DFT results

trigonal ordered Mg0.5Cd0.25Zn0.25O (P3m1), P3m1 atomic arrangement with 10% mixed pairs by LDA (remark: doubtful: it includes the strain energy of another functional's geometry) -> energy per atom referenced to the P3m1-ordered phase with 40% unlike pairs 4.207 meV per atom
Cd4SSe2Te (P3m1), P3m1 order with 10% unlike pairs by PW91 (remark: doubtful: it includes the strain energy of another functional's geometry) -> energy per atom referenced to the P3m1-ordered phase with 40% unlike pairs -0.383 meV per atom
trigonal ordered CdS0.5Se0.25Te0.25 (P3m1), P3m1 atomic arrangement with 30% mixed pairs by MACE-MPA-0 (machine-learned potential) -> energy per atom referenced to the P3m1-ordered phase with 40% unlike pairs 1.173 meV per atom
trigonal ordered In0.5Al0.5YN2 (P3m1), P3m1 atomic arrangement with 10% mixed pairs by PBEsol -> energy per atom referenced to the P3m1-ordered phase with 40% unlike pairs -12.50 meV per atom
trigonal ordered In0.25Ga0.25Al0.5P (P3m1), P3m1 atomic arrangement with 10% mixed pairs by HSE06 (remark: doubtful: it includes the strain energy of another functional's geometry) -> energy per atom referenced to the P3m1-ordered phase with 40% unlike pairs -0.116 meV per atom
trigonal ordered In0.5Ga0.25Al0.25N (P3m1), P3m1 atomic arrangement with 10% mixed pairs by LDA (remark: doubtful: it includes the strain energy of another functional's geometry) -> energy per atom referenced to the P3m1-ordered phase with 40% unlike pairs 2.629 meV per atom